Computed values

rev-vdW-DF2 predicts that Sb2S7 [P-1] (-2% biaxial strain in the (001) plane) has an energy relative to the unstrained structure of 2.813 meV per atom and a mean in-plane normal stress in the tension-positive convention of -0.843 GPa.
MACE-MPA-0 (machine-learned potential) gives GeSe [P63/mmc] (+2.4% biaxial strain in the (10-10) plane) an energy relative to the unstrained structure of 8.859 meV per atom and a mean in-plane normal stress in the tension-positive convention of 2.472 GPa.
SCAN+rVV10 gives Ge₂TeSe [P4/mmm] (uniaxially strained by +0.5% along [110]) an energy relative to the unstrained structure of 0.193 meV per atom and an applied uniaxial stress (σ > 0 for tension) of 0.880 GPa.
PBEsol predicts that La₃LuSc₂O₉ [P3m1] (-3% biaxial strain in (0001), no Poisson relaxation) has an energy relative to the unstrained structure of 31.59 meV per atom and a mean in-plane normal stress in the tension-positive convention of -12.76 GPa.
r2SCAN gives Sn4Se3Te [Cmmm] (+2.4% biaxial strain in the (010) plane) an energy relative to the unstrained structure of 12.70 meV per atom and a mean in-plane normal stress in the tension-positive convention of 2.840 GPa.
PET-OMat-S (machine-learned potential) gives Fe₂Rh₅Pt [I4/mmm] ((001)-plane biaxial strain: +1.5%) an energy relative to the unstrained structure of 4.784 meV per atom and a mean in-plane normal stress in the tension-positive convention of 3.695 GPa.
PBEsol gives Sn₇S₆Se [R3̄] (+2.25% biaxial strain in (112̄0), no Poisson relaxation) an energy relative to the unstrained structure of 9.993 meV per atom and a mean in-plane normal stress in the tension-positive convention of 2.869 GPa.
rev-vdW-DF2 gives Zr2WTiTe8 [C2/m] (-4.5% biaxial strain in the (100) plane) (remark: doubtful: two programs disagree under rev-vdW-DF2) an energy relative to the unstrained structure of 34.31 meV per atom.